{"compound": "thermal ALD growth of Mo on the (110) surface of molybdenum by successive exposures to bis(cyclopentadienyl)dihydridomolybdenum(IV), O3 and H2", "system": "doses: 10 Pa for 2 s then 100 Pa for 10 s then 100 Pa for 10 s, with 5 s purges", "method": "a mean-field microkinetic model on RPBE//rev-vdW-DF2 (worse than guessing on published processes)", "remark": "this model missed its lab check; the model has no sink for the precursor's carbon, so any that stays limits growth; saturation is unsure, as dense layers rebuild the surface; self-limited growth, with solid Mo4O11 favoured", "net Mo atom uptake per ALD cycle at 200 °C [atoms/nm²]": 1.4}
{"compound": "gas-phase reaction Co(acac)3 + NH3 → Co(NH2)(acac)2 + Hacac", "system": "acac: acetylacetonato", "method": "transition-state theory on ωB97M(2)//PBE0-D3(BJ)", "remark": "not checked against measurements; the saddle lies below the separated products; a ground state's spin is unsure; the products need a change of spin; a lower saddle may have been missed; the barrier from the reactants' complex may be much higher", "log10 of the pseudo-first-order rate coefficient (s⁻¹) at 200 °C under 100 Pa of the co-reactant": -9.6, "log10 of the pseudo-first-order rate coefficient (s⁻¹) at 300 °C under 100 Pa of the co-reactant": -7.4, "log10 of the pseudo-first-order rate coefficient (s⁻¹) at 400 °C under 100 Pa of the co-reactant": -5.8}
{"compound": "TiO2 in the rutile structure with Y on 2 of the Ti sites and 1 O site left vacant in 8 formula units", "system": "(001) film held at 0% biaxial epitaxial strain, most favorable configuration found, Imm2 (No. 44)", "method": "HSE06 on r2SCAN+rVV10 geometries", "remark": "not checked against measurements", "calculated band gap [eV]": 4.18}
{"compound": "bare monoclinic HfO2(-111)", "system": "C atom (bonded to 3 H and C; one of 2 alike) of intact adsorbed acetylacetone (enol), coverage 0.76 per nm²", "method": "r2SCAN+rVV10", "remark": "at best metastable, as a reacted form is lower", "C–H bond length [Å]": 1.09, "d(C–C) [Å]": 1.50, "z coordinate relative to the highest non-hydrogen atom of the slab without adsorbate [Å]": 1.8}